First-principles data

At the SG4 level, a (10-10) slab of Pt3SeTe5 in P31m, no. 157 (12.1 Å film) (remark: doubtful: it includes the strain energy of another functional's geometry) shows an E_surf of 0.9 J/m2.

At the BEEF-vdW level, the (100) surface of MoFePtNi in I-4m2 (3.6 Å film) (remark: doubtful: it includes the strain energy of another functional's geometry) shows an E_surf of 2.3 J/m2.